First-principles data

Nb2V4O9 (space group P-3c1), temperature: 300, grain: 50 by r²SCAN+U -> r2SCAN+U BTE 4ph share of heat-carrying phonon scattering at T = 300 K 5.2 %, thermal-conductivity-weighted median phonon mean free path Λ_50 at 300 K (Boltzmann transport, r2SCAN with Hubbard U) 54.5 nm, ratio of polycrystalline (50 nm grains) to single-crystal lattice thermal conductivity at 300 K in r2SCAN+U 48 %
delafossite-type CuTaN2 by r2SCAN -> density 9.15 g/cc, decomposition energy ΔE_d (compound minus competing phases) 149 meV atom⁻¹, E_coh per atom 6.06 eV per atom
Bi2Sb (space group I4/mmm), (211) face by r²SCAN+rVV10 -> work function Φ 4.15 eV
Li4ZnGa2 (space group R3m) by r2SCAN -> shear modulus 37 GPa, elastic modulus (E) 87 GPa
Zr2Cl3 (space group P-3m1) by r²SCAN+rVV10 -> ω_p (E ∥ b) 0.97 eV, ω_p,c 0.00 eV, intraband plasma frequency maximised over crystal directions 0.97 eV
Sn2As (space group P-3m1), (01-11) face by r²SCAN+rVV10 -> γ_surf 0.49 J m-2
Li2CuAs (space group P63/mmc) by r2SCAN -> cell volume per atom 14.8 Å3/atom
LuZrCdTl5 (space group Pmmm), (011) face by r2SCAN -> γ_surf 0.65 J m-2
Li5MgHf18N24 (space group P-3m1) by r2SCAN -> formation enthalpy -1.80 eV per atom
Na2BeF4 (space group Cmcm) by r2SCAN -> density 2.66 g/cc, E_coh per atom 4.59 eV per atom [measured: Na2BeF4 (orthorhombic S1_2, Pnma): density 2.475 g/cm³]
ZrNb7 (space group Im-3m), (211) face by r2SCAN -> work function Φ 4.00 eV
MgCdSi2P4 (space group Pc) by HSEsol -> cell volume per atom 20.7 Å3/atom